* Ta2N3F (Amm2), (010) surface: r2SCAN γ$_{surf}$ 0.30 J/m^2
* P-3m1 CaO2H2(0001) on C2/m MnPS3(001): r²SCAN+rVV10 work per unit area to separate the interface into two free surfaces 0.260 J/m^2, minimum interfacial distance 2.79 Å, dipole-induced potential shift at the interface -0.289 eV
* Ru(0001) [P6$_{3}$/mmc]/MgSb$_{2}$O$_{6}$(101) [P4$_{2}$/mnm] interface: r²SCAN+rVV10 with HSE06 band edges (remark: this method failed a lab check: a barrier's change between two metals on one substrate) n-type Schottky barrier 0.0648 eV, p-type Schottky barrier 3.21 eV
* CoTa$_{8}$Si$_{3}$ (P4/nnc): r2SCAN G 130 GPa, elastic modulus (E) 328 GPa
* CaF$_{2}$(110) [Fm$\bar{3}$m]/SrTiN$_{2}$(001) [P4/nmm] junction, fit 2: r²SCAN+rVV10 with HSE06 band edges valence band offset ΔE$_{v}$ (positive if lower in the substrate) -5.22 eV, conduction band offset ΔE$_{c}$ (positive if lower in the substrate) 2.35 eV
* R-3m CdCl2(0001) on R-3m RbHoSe2(10-14): r²SCAN+rVV10 with HSE06 band edges (remark: 4f levels left out) valence band offset ΔE$_{v}$ (positive if lower in the substrate) -4.02 eV, conduction band offset ΔE$_{c}$ (positive if lower in the substrate) -1.72 eV
* interface of Ge with Si$_{1-x}$Ge$_{x}$ (x = 0.3125) on Si$_{0.1875}$Ge$_{0.8125}$(110): HSE06 + spin-orbit coupling conduction band offset ΔE$_{c}$ (positive if lower in the first layer) -0.252 eV, valence band offset ΔE$_{v}$ (positive if lower in the second layer) 0.500 eV, calculated E$_{g}$(first layer) 0.662 eV, calculated E$_{g}$(second layer) 0.910 eV
* LiCl(100) [Fm$\bar{3}$m] on an InSe(0001) [P6$_{3}$/mmc] substrate: r²SCAN+rVV10 work per unit area to separate the interface into two free surfaces 0.231 J/m^2, minimum interfacial distance 3.22 Å, dipole-induced potential shift at the interface -0.0729 eV
* LaSi2 on CdZnTe2(110): r2SCAN energy per unit interface area -0.149 J/m^2
* WC-type NbN: r2SCAN net magnetization 0.00 μB/atom
* BaZrO$_{3}$(110) [Pm$\bar{3}$m] on a BaBiO$_{3}$(010) [C2/m] substrate, fit 3: r²SCAN+rVV10 work per unit area to separate the interface into two free surfaces 2.32 J/m^2, minimum interfacial distance 2.06 Å, dipole-induced potential shift at the interface -0.225 eV
* CuAl(10$\bar{1}$) [C2/m] on a CaS(100) [Fm$\bar{3}$m] substrate, fit 2: r²SCAN+rVV10 minimum interfacial distance 2.31 Å, dipole-induced potential shift at the interface 1.87 eV
* spinel Co$_{2}$ZnO$_{4}$: r2SCAN density 6.26 g cm⁻³, cohesive energy (E$_{coh}$) 4.65 eV/atom
* WC(10$\bar{1}$0) [P$\bar{6}$m2] on a NiSi(111) [Pnma] substrate: r²SCAN+rVV10 work per unit area to separate the interface into two free surfaces 3.72 J/m^2, minimum interfacial distance 1.85 Å, ΔΦ (film relative to the substrate) 0.914 eV
* P-3c1 Mg4Ta2O9(0001) on P63/mmc WSe2(0001): r²SCAN+rVV10 with HSE06 band edges valence band offset ΔE$_{v}$ (positive if lower in the substrate) -0.928 eV, conduction band offset ΔE$_{c}$ (positive if lower in the substrate) 3.54 eV
* Ti$_{2}$O(01$\bar{1}$1) [P$\bar{3}$m1] on an AlN(11$\bar{2}$0) [P6$_{3}$mc] substrate, fit 2: r²SCAN+rVV10 (remark: this method failed a lab check: work of separation) work per unit area to separate the interface into two free surfaces 2.01 J/m^2
* Fm-3m KF(100) on P212121 As2O5(100): r²SCAN+rVV10 with HSE06 band edges valence band offset ΔE$_{v}$ (positive if lower in the substrate) -0.848 eV, conduction band offset ΔE$_{c}$ (positive if lower in the substrate) 3.76 eV
* Al(100) [Fm$\bar{3}$m] on a LiH(100) [Fm$\bar{3}$m] substrate: r²SCAN+rVV10 (remark: this method failed a lab check: work of separation) work per unit area to separate the interface into two free surfaces 0.467 J/m^2
* RbMnF$_{3}$(111) [Pm$\bar{3}$m]/LuVO$_{4}$(110) [I4$_{1}$/amd] junction: r²SCAN+rVV10 with HSE06 band edges valence band offset ΔE$_{v}$ (positive if lower in the substrate) 1.75 eV, conduction band offset ΔE$_{c}$ (positive if lower in the substrate) 2.81 eV
* R-3c Fe2O3(0001) on P3121 GaPO4(0001): r²SCAN+rVV10 with HSE06 band edges valence band offset ΔE$_{v}$ (positive if lower in the substrate) 1.58 eV, conduction band offset ΔE$_{c}$ (positive if lower in the substrate) -1.69 eV
* ZnCN$_{2}$(110) [I$\bar{4}$2d]/CdS(11$\bar{2}$0) [P6$_{3}$mc] junction: r²SCAN+rVV10 with HSE06 band edges valence band offset ΔE$_{v}$ (positive if lower in the substrate) -0.787 eV, conduction band offset ΔE$_{c}$ (positive if lower in the substrate) 1.94 eV
* Au(110) [Fm$\bar{3}$m] on an AlN(11$\bar{2}$0) [P6$_{3}$mc] substrate, fit 2: r²SCAN+rVV10 (remark: this method failed a lab check: work of separation) work per unit area to separate the interface into two free surfaces 1.45 J/m^2
* TiAlN$_{2}$(001) [P4/mmm] [rock salt (100)] on a GaF$_{3}$(11$\bar{2}$0) [R$\bar{3}$c] substrate: r²SCAN+rVV10 (remark: this method failed a lab check: work of separation) work per unit area to separate the interface into two free surfaces 2.34 J/m^2
* P63/mmc Zr(10-10) on Pbcn W2C(010): r²SCAN+rVV10 work per unit area to separate the interface into two free surfaces 5.40 J/m^2, minimum interfacial distance 2.12 Å, ΔΦ (film relative to the substrate) -0.972 eV
* NiGe on top of ZnS(110): r²SCAN with HSE06 band edges (remark: this method failed a lab check: a barrier's change between two contacts on one III–V crystal; this method failed a lab check: a barrier's change between two nitrides or other such compounds on Si or Ge) n-type Schottky barrier 1.66 eV, p-type Schottky barrier 1.70 eV
* ZnBeGe$_{2}$As$_{4}$ (I$\bar{4}$): r2SCAN calculated electronic band gap 0.91 eV
* interface of Zn$_{x}$Cd$_{1-x}$Se (x = 0.1875) with MgSe on Zn$_{0.125}$Cd$_{0.875}$Se(001): HSE06 + spin-orbit coupling conduction band offset ΔE$_{c}$ (positive if lower in the first layer) 1.20 eV, valence band offset ΔE$_{v}$ (positive if lower in the second layer) 0.743 eV, calculated E$_{g}$(first layer) 1.48 eV, calculated E$_{g}$(second layer) 3.42 eV
* I4/mcm Cr5B3(101) on I-42d ZnSnP2(100): r²SCAN+rVV10 minimum interfacial distance 2.26 Å, dipole-induced potential shift at the interface -0.289 eV
* ZnTe(110) [F$\bar{4}$3m] on a CaPtO$_{3}$(110) [Cmcm] substrate: r²SCAN+rVV10 work per unit area to separate the interface into two free surfaces 1.35 J/m^2, minimum interfacial distance 1.88 Å, dipole-induced potential shift at the interface -0.949 eV
* Be(0001) [P6$_{3}$/mmc] on an AlN(10$\bar{1}$0) [P6$_{3}$mc] substrate: r²SCAN+rVV10 minimum interfacial distance 1.69 Å, dipole-induced potential shift at the interface 1.14 eV
* Fm-3m NaF(100) on P63mc MgTe(10-10): r²SCAN+rVV10 work per unit area to separate the interface into two free surfaces 0.397 J/m^2, minimum interfacial distance 1.96 Å, dipole-induced potential shift at the interface -2.93 eV
* Y$_{2}$BiO$_{2}$(001) [I4/mmm] on a SrTiO$_{3}$(100) [Pm$\bar{3}$m] substrate: r²SCAN+rVV10 minimum interfacial distance 2.58 Å, dipole-induced potential shift at the interface 0.177 eV